First-principles data

Ru(0001) with one hcp-bound O atom per four top-layer Ru atoms (2×2 periodicity), surface Ru atom (bonded to 2 H and 9 Ru, and to Si of the adsorbate; 1.1 Å below the adsorbate-free surface's top heavy atom) beside reacted SiH3(NiPr2) (split into C6H14NSi (on O and Ru) and 3 × H (on Ru)), surface coverage 0.99 nm⁻² by RPBE ΔSCF on r2SCAN+rVV10 geometries (remark: its lab check passed, but had no case like this; other products may be lower) -> BE(Ru 3d5/2) relative to the Fermi edge with single-line experimental calibration 279.73 eV, Ru 3d5/2 CLS relative to the substrate component -0.27 eV
bare RuAl(110), surface Ru atom (bonded to 6 Al and 4 Ru, and to F of the adsorbate; level with the adsorbate-free surface's top heavy atom) beside intact adsorbed MoF6, coverage 1.00 per nm² by RPBE ΔSCF on r2SCAN+rVV10 geometries (remark: its lab check passed, but had no case like this; partly dissociated, with a bond stretched by over 18%; its calibration, in a metal, may not carry over; at best metastable, as a reacted form is lower) -> BE(Ru 3d5/2) relative to the Fermi edge with single-line experimental calibration 278.65 eV